the reaction CH3CH2CH3* → CH3CH2CH2* + H* on Si-terminated NiSi2(111) by r2SCAN+rVV10//rev-vdW-DF2 (remark: the same calculation in rev-vdW-DF2 missed its lab check) → forward activation barrier from the adsorbed reactant 1.52 eV, transition-state level on the energy profile, with the gas-phase reactant as zero 1.23 eV
iodine transfer from adsorbed SiI3N(C(CH3)(NCH3))(CH3) to the Si-terminated (111) face of CoSi2 (forming SiI2N(C(CH3)(NCH3))(CH3)* + I*) by optB88-vdW//rev-vdW-DF2 (remark: the same calculation in rev-vdW-DF2 missed its lab check; a lower, chelated state may have been missed) → forward activation barrier from the adsorbed reactant 0.21 eV
reaction MoHCp2* → MoH(Cp)* + (Cp)* on Mo(111) by optB88-vdW//rev-vdW-DF2 (remark: the same calculation in rev-vdW-DF2 missed its lab check; the barrier may be too low, as DFT didn't follow the whole path; the barrier may be far too high, as the path may not begin at the reactant's lowest pose) → forward activation barrier from the adsorbed reactant 0.87 eV
reaction [CH3][N]1[SiH]2[N]([CH3])[C]12[CH3]* → cyclo[C(CH3)N(CH3)SiHN(CH3)]* on Ir(111) by RPBE//rev-vdW-DF2 (remark: a pose with a barely broken bond is lower; it probably has a faster way to split; further bonds break past the saddle) → forward activation barrier from the adsorbed reactant 0.34 eV
dissociation of MoO(H2O)(NH2)* into MoO(NH2)* and H2O* on Mo/N-terminated β-Mo2N(001) by RPBE//rev-vdW-DF2 (remark: the saddle is mainly another motion than the bond's breaking) → forward activation barrier from the adsorbed reactant 0.32 eV
reaction Rh(CH2CHCHCH2)(Cp)* → Rh(cyclo[CCHCHCHCH])(CH2CHCHCH2)* + H* on Rh(211) by optB88-vdW//rev-vdW-DF2 (remark: the same calculation in rev-vdW-DF2 missed its lab check) → forward activation barrier from the adsorbed reactant 0.61 eV, transition-state level on the energy profile, with the gas-phase reactant as zero -3.18 eV
the reaction Ru(cyclo[CCHCHCHCH])* → Ru* + cyclo[CCHCHCHCH]* on Ru(0001) by r2SCAN+rVV10//rev-vdW-DF2 (remark: the same calculation in rev-vdW-DF2 missed its lab check) → forward activation barrier from the adsorbed reactant 0.89 eV
breakdown of CCCHCC already adsorbed on Al-terminated θ-CuAl2(001) into co-products CHCC* and C2* by r2SCAN+rVV10//rev-vdW-DF2 (remark: the same calculation in rev-vdW-DF2 missed its lab check) → forward activation barrier from the adsorbed reactant 0.77 eV
the reaction SiFN(CH3)2* → SiN(CH3)2* + F* on Si-terminated tetragonal WSi2(112) by r2SCAN+rVV10//rev-vdW-DF2 (remark: the same calculation in rev-vdW-DF2 missed its lab check) → forward activation barrier from the adsorbed reactant 0.97 eV
CH3CO* → CH3* + CO* on Ni(111) by rev-vdW-DF2 (remark: this method missed its lab check) → forward activation barrier from the adsorbed reactant 0.97 eV
the reaction AlH2(acac)* → AlH2* + acac* on Cu(111), acac: acetylacetonate by rev-vdW-DF2 (remark: this method missed its lab check; only an estimate, as no saddle converged; further bonds break past the saddle) → forward activation barrier from the adsorbed reactant 1.99 eV, transition-state level on the energy profile, with the gas-phase reactant as zero 0.59 eV
Al(C2H5)(CH3)* → Al(CH3)* + C2H5* on Al-terminated Al3Ta(110) by r2SCAN+rVV10//rev-vdW-DF2 (remark: the same calculation in rev-vdW-DF2 missed its lab check; the top lies below the separated reactants or products) → forward activation barrier from the adsorbed reactant 0.07 eV
reaction HiPr-amd* → iPr-amd* + H* on Ni/Si-terminated NiSi(111), HiPr-amd: N,N'-diisopropylacetamidine, iPr-amd: N,N'-diisopropylacetamidinate by rev-vdW-DF2 (remark: this method missed its lab check) → forward activation barrier from the adsorbed reactant 0.61 eV, transition-state level on the energy profile, with the gas-phase reactant as zero -1.73 eV
reaction Pt(MeCp)(CH3)* → Pt(CH3)* + (MeCp)* on Si-terminated PtSi(011) (axes b < a < c) by RPBE//rev-vdW-DF2 (remark: the saddle has no imaginary mode on a rigid slab) → forward activation barrier from the adsorbed reactant 0.17 eV
CHCHC* → CCHC* + H* on the Si/Ti-terminated C54-TiSi2(131) surface (lattice parameters a < b < c) by rev-vdW-DF2 (remark: this method missed its lab check) → forward activation barrier from the adsorbed reactant 0.92 eV
CH4(ads) → CH3(ads) + H(ads) on ε-TaN(10-11) (N termination) by r2SCAN+rVV10//rev-vdW-DF2 (remark: the same calculation in rev-vdW-DF2 missed its lab check) → forward activation barrier from the adsorbed reactant 0.31 eV, transition-state level on the energy profile, with the gas-phase reactant as zero -0.23 eV